DFT results

Ba2Zn2O2TeSe (P3m1), (10-10) surface, ending in half a plane of Zn2O2 over BaTe, from the bulk band edges | r2SCAN meta-GGA | ionization energy: 4.30 eV
tetragonal ordered Mg0.2Hg0.8S(100) surface (I-4m2, No. 119), outermost layer MgHg4S5, subsurface MgHg4S5, from the bulk band edges | HSE06 hybrid DFT | ionization energy: 6.27 eV
stannite-type Cu2FeGeSe4(001) surface, outermost layer half a layer of Cu, subsurface 2 Se, from the bulk band edges | r2SCAN meta-GGA | ionization energy: 4.93 eV
tetragonal Ag2FeSnS4(001) surface (I-42m, No. 121), outermost layer half a layer of Ag, subsurface 2 S, pattern: 2 of 2 that end so, from the bulk band edges | HSE06 hybrid DFT | ionization energy: 5.71 eV
hexagonal La3ZnAlS7(11-20) surface (P6_3, No. 173), outermost layer La, subsurface S, from the bulk band edges | HSE06 hybrid DFT | ionization energy: 4.82 eV
orthorhombic InGa2Cl7(001) surface (Pna2_1, No. 33), outermost layer Cl, subsurface Cl, from the bulk band edges | HSE06 hybrid DFT | ionization energy: 7.88 eV
hexagonal SrNiO3 (P63/mmc), (10-10) surface, ending in Sr over O, from the bulk band edges | r2SCAN+U | ionization energy: 4.67 eV
Cu6Zn3Sn3Se4S8 (Cm), (010) surface, ending in Cu4S4 (out of Cu6S6) over Zn3Sn3Se4S2, from the bulk band edges | r2SCAN meta-GGA | ionization energy: 5.41 eV
monoclinic ordered Sr0.2Ca0.8Se(010) surface (C2/m, No. 12), outermost layer SrCa4Se5, subsurface SrCa4Se5, from the bulk band edges | r2SCAN+rVV10 | ionization energy: 5.02 eV
monoclinic MgPtAu2O4(001) surface (P2/m, No. 10), outermost layer 2 O, subsurface MgPt, from the bulk band edges | r2SCAN meta-GGA | ionization energy: 7.43 eV
orthorhombic BaZn2Si2O7(111) surface (Cmcm, No. 63), outermost layer Ba, subsurface 2 O, from the bulk band edges | r2SCAN meta-GGA | ionization energy: 5.74 eV
tetragonal Np(P2S6)2(100) surface (I4_1/a, No. 88), outermost layer PS, subsurface S, from the bulk band edges | r2SCAN meta-GGA | ionization energy: 6.63 eV
monoclinic Ag2CdSnSeS3(111) surface (Cm, No. 8), outermost layer Ag, subsurface S, from the bulk band edges | r2SCAN+rVV10 | ionization energy: 5.78 eV
monoclinic Li2Mn(SO4)2(100) surface, outermost layer O (out of SO), subsurface S (out of SO) and O, from the bulk band edges | HSE06 hybrid DFT | ionization energy: 9.70 eV
monoclinic Ca2PtRhO6(001) surface (C2/m, No. 12), outermost layer CaO, subsurface O, from the bulk band edges | r2SCAN meta-GGA | ionization energy: 3.67 eV
monoclinic Sr3AlN3(100) surface (P2_1/c, No. 14), outermost layer 2 Sr, subsurface N, from the bulk band edges | r2SCAN meta-GGA (remark: The ionisation energy lies outside the usual range, so it may be wrong) | ionization energy: 1.79 eV